| Formula | Symmetry | Functional | Remark | Alloy formation enthalpy from the Pmn21 parent compounds Sn₂STe and Sn₂SSe [meV atom⁻¹] |
|---|---|---|---|---|
| Sn4S2TeSe | Pm | PET-MAD-S 1.6 (machine-learned potential) | doubtful: it includes the strain energy of another functional's geometry | 5.755 |